Simulation summary

formula, space group, system, method, remark, result
Ba3Ga2Ge2, Immm, "(010) surface, 7.5 Å film", WC, -, density of states within about 0.2 eV of the Fermi level 0.584 states/eV per atom
AgBi₂F₈ (110) surface, C2/m, 10.5 Å thick layer, LDA, -, density of states within about 0.2 eV of the Fermi level 0.279 states/eV per atom
Sr3Ir2Ga4, C2/m, "(010) surface, 4.5 Å film", HSE12s, -, density of states within about 0.2 eV of the Fermi level 0.413 states/eV per atom
Ge₂WZr₂ (100) surface, P4/mbm, 13.6 Å thick layer, HSE06, -, density of states within about 0.2 eV of the Fermi level 0.511 states/eV per atom
Hf₂In₅, -, "(100) slab, thickness ~10 Å, Zn replacing the outermost In atoms", PBEsol, -, density of states within about 0.2 eV of the Fermi level 0.760 states/eV per atom
Cr, Im3̄m, -, PBEsol, -, density of states within about 0.2 eV of the Fermi level 0.686 states/eV per atom; mean Fermi velocity 5.380 10⁵ m/s
AuCuZr (112̄0) surface, P6̄m2, 11.2 Å thick layer, PBEsol, -, density of states within about 0.2 eV of the Fermi level 0.923 states/eV per atom
Pd₅V₄ (001) surface, I4/mmm, 7.4 Å thick layer, HSE06, -, density of states within about 0.2 eV of the Fermi level 0.534 states/eV per atom
TaNbC2, R3m, "(11-20) surface, 9.3 Å film", HSE12s+SOC, -, density of states within about 0.2 eV of the Fermi level 0.222 states/eV per atom
Rh₅SiZn₄, P4/mmm, -, r2SCAN+SOC, -, density of states within about 0.2 eV of the Fermi level 0.365 states/eV per atom
AgAu₂In, I4̄m2, -, HSE06, -, density of states within about 0.2 eV of the Fermi level 0.255 states/eV per atom; mean Fermi velocity 12.57 10⁵ m/s
AuInPdY (110) surface, F4̄3m, 4.8 Å thick layer, r2SCAN+SOC, doubtful, density of states within about 0.2 eV of the Fermi level 0.568 states/eV per atom
FeMnTi₂ (110) surface, P4/mmm, 4.1 Å thick layer, r2SCAN, doubtful, density of states within about 0.2 eV of the Fermi level 0.993 states/eV per atom; spin polarisation near the Fermi level -40.16 %; largest spin moment on one atom 3.266 μB
CTa₂ (101̄0) surface, P3̄1m, 17.1 Å thick layer, PBEsol, -, density of states within about 0.2 eV of the Fermi level 0.498 states/eV per atom
N₂OZr₈ (010) surface, C2/m, 3.8 Å thick layer, r2SCAN+rVV10, -, density of states within about 0.2 eV of the Fermi level 0.914 states/eV per atom
CGeV₂, R3m, -, vdW-DF2, -, density of states within about 0.2 eV of the Fermi level 0.689 states/eV per atom; mean Fermi velocity 2.843 10⁵ m/s